formula	system	functional	remark	transition level above valence band of amorphous In2O3 (+1/0) [eV]	transition level above valence band of amorphous In2O3 (+1/-1) [eV]
oxygen vacancy with incorporated nitrogen near the interface between amorphous HfO2 and the amorphous In2O3 beneath it	2.0 Å into the amorphous HfO2 from interface 1	HSE	one site in one model; one charge is only metastable; includes a wider rearrangement of the stack; this method missed its lab check	2.81	2.30